First-principles data

## GaEt3 adsorbed on bare TiN(111), ending in Ti, molecularly adsorbed at 1.08 per nm²
rev-vdW-DF2 results
remark: at best metastable, as a reacted form is lower in r2SCAN+rVV10
closest bonding distance of adsorbate Ga to surface Ti: 2.68 angstrom